First-principles data

CaCuAs2O7 (space group #14); r²SCAN (remark: without LO-TO splitting); ω_max(Γ) 938 cm^-1